Calculated properties

Formula & Space group & Theory & Remark & TO phonon at Γ [cm⁻¹] & expt. \\
\hline
B1 CaS & - & PET-OMat, harmonic, on a structure that the potential relaxed and DFT didn't & - & 217 & zone-centre TO phonon 229 cm⁻¹ \\
orthorhombic K4Nb6O17 & Pna21, orthorhombic & RPBE & the highest polar mode's & 873 & - \\
alpha-Na3PS4 & - & r2SCAN+rVV10 & the highest polar mode's & 561 & - \\
rock-salt EuTe & Fm-3m & DFT (LDA) & - & 131 & zone-centre TO phonon 102.3 cm⁻¹ (IR measurements) \\
monoclinic Ba2CuTeO6 & C2/m, monoclinic & RPBE & it relaxed far from the starting structure; the highest polar mode's & 613 & - \\
cubic TlI & - & revPBE & negative for an imaginary frequency, so the structure is unstable in this method & -21.3 & zone-centre TO phonon 53 cm⁻¹ (CsCl type, infrared absorption) \\
rock-salt LiF & - & HSE06+D3 & - & 337 & zone-centre TO phonon 306 cm⁻¹ (295 K, main oscillator of two-oscillator fit, infrared reflectivity oscillator fit) \\
tetragonal FeSb2O4 & P42/mbc, tetragonal & HSE06+D3 & D3 may have made this false; the highest polar mode's & 724 & - \\
zinc-blende GaSb & - & r2SCAN+D3 & - & 228 & zone-centre TO phonon 28.15 meV (polycrystal, 300 K, infrared reflectivity) \\
Ag2MoO4 & Fd-3m & HSEsol & the highest polar mode's & 813 & - \\
spinel CdCr2O4 & - & HSEsol & the highest polar mode's & 620 & - \\
cryolite-type K3YF6 & P21/c, monoclinic & r2SCANh & the highest polar mode's & 417 & - \\
rock-salt InTe & - & RPBE & - & 68.1 & - \\
cubic Cu3N & - & vdW-DF-cx & the highest polar mode's & 665 & - \\
Y3Al5O12 garnet & - & DFT (r2SCAN) & the highest polar mode's & 796 & - \\
rock-salt AgBr & Fm-3m, cubic & revTPSS & - & 86.8 & zone-centre TO phonon 80.2 cm⁻¹ \\
delafossite CuInO2 & R-3m, rhombohedral & r2SCAN0 & the highest polar mode's & 633 & - \\
B3 AlAs & - & BLYP & - & 333 & zone-centre TO phonon 363 cm⁻¹ (zincblende, 300 K) \\
rutile SnO2 & P42/mnm & DFT (r2SCAN) & the highest polar mode's & 598 & - \\
zinc-blende CdTe & - & rev-vdW-DF2 & - & 136 & zone-centre TO phonon 144 cm⁻¹ (zincblende) \\
NaCl-type LiBr & - & r2SCANh & - & 156 & zone-centre TO phonon 170.9 cm⁻¹ (300 K) \\
rock-salt TiN & Fm-3m, cubic & B3LYP & - & 509 & - \\
wurtzite CdSe & - & revPBE & the highest polar mode's & 149 & zone-centre TO phonon 171 cm⁻¹ (wurtzite, A1, Raman spectroscopy) \\
tetragonal BiOCl & P4/nmm & DFT (LDA) & the highest polar mode's & 477 & - \\